DFT (r2SCAN) predicts that a substitutional silicon impurity at the germanium site (SiGe) in Y3NiAl3Ge2 (P31m) (substituted fraction x = 1/6) has a density of states within about 0.4 eV of the Fermi energy of 0.426 states/eV per atom. DFT (PBEsol) predicts that a substitutional cobalt impurity at the rhodium site (CoRh) (5-fold site) in La2Rh3ZnSi4 (P-4m2) (substituted fraction x = 1/12) has a substitution energy of 0.57 eV.